Computed values

## β-gallium sesquioxide (C2/m, No. 12), Si_{i} defect, in the q = +4 charge state
PBEsol results
remark: rough, as a distortion around the defect is nearly unstable
radial force constant of the shortest Si–O pair: 23.1 eV/Å²
bond-stretching force constant between silicon and each of its 2nd to 4th closest oxygen atoms: 18.7 eV/Å²